DFT results

With HSE06 + transition-state theory with a kT/h prefactor, we obtain for an N vacancy near the interface of Al2O3 on GaN(0001) (0.9 Å into the GaN from interface 2, the N face, (000-1), of GaN against Al2O3, total charge +2, reaction: H in the N vacancy → the vacancy + H on a nearby anion) (remark: one path at one site in one model; not checked against measurements) a lg(kf/s⁻¹), ZPE-corrected, at 125 °C of -12.1 and a lg(kf/s⁻¹), ZPE-corrected, at 400 °C of -1.6.

With HSE06, we obtain for polar orthorhombic (Pca21) ZrO2 with Ni on 3.12% of the cation sites and compensating vacancies on 1.56% of the O sites (stress-free, one quasi-random Zr31NiO63 cell) (remark: not checked against measurements) an isotropic aggregate bulk modulus, (KV + KR)/2 of 201 GPa and an arithmetic mean of the Voigt and Reuss shear moduli of 101 GPa.

With rev-vdW-DF2, we obtain for IrCl₃ on Ir(111) a shortest Ir_ads–Ir_surf distance of 2.55 Å, a shortest Cl–Ir bond length between adsorbate and surface of 2.36 Å and a r_max(Ir–Cl), adsorbate-internal bonds of 2.33 Å.

With ωB97M-V//ωB97X-D3(BJ), we obtain for gaseous AlEt3 (name: triethylaluminium) a cation relaxation energy (E_relaxed − E_neutral geometry) of -0.79 eV.

Calculations on W_In defect near the interface between amorphous HfO₂ and the amorphous In₃GaZn₂O₈ beneath it (within non-crystalline In₃GaZn₂O₈, 3.0 Å from interface no. 1) with HSE06 (remark: one site in one model; the glass itself may hold the carrier; this method missed its lab check) yield a trap energy ET − EV for the +3/+2 transition, with respect to the a-In₃GaZn₂O₈ valence band of 1.99 eV.

Calculations on an isolated pair of neutral Ca and Sr atoms (lowest electronic state found, relative to the separate atoms) with scalar-relativistic r²SCAN (remark: not checked against measurements) yield a pair interaction energy at an interatomic distance of 0.25 Å of 8216.8 eV, a pair interaction energy at an interatomic distance of 0.3 Å of 5394.9 eV, a pair interaction energy at an interatomic distance of 0.35 Å of 3760.4 eV, a pair interaction energy at an interatomic distance of 0.4 Å of 2635.8 eV, a pair interaction energy at an interatomic distance of 0.45 Å of 1865.4 eV and a pair interaction energy at an interatomic distance of 0.5 Å of 1363.1 eV.

Calculations on the removal of one surface atom as ZrF4(g) on hydroxylated monoclinic ZrO₂(1̄11) surface bearing 4.5 bridging OH/nm², after 4.5 OH/nm² were substituted by F (A = 1.33 nm² per surface cell) with HSE06//r²SCAN+rVV10 (remark: not checked against measurements; an upper bound) yield a minimum removal energy over the sites sampled, any ligands coming from the surface of 6.72 eV.

Calculations on Mo on W's site in 2H-WSe2 (P63/mmc) (2H polytype, at the measured lattice, charge 0, atom: Se with 1 Mo at 2.52 Å and 2 W at 2.52 Å, 2.5 Å from the defect) with PBEsol ΔSCF on r²SCAN geometries (remark: such values missed their lab check, which had only other elements) yield a Se 3d binding energy shift with respect to the pristine bulk of -0.04 eV.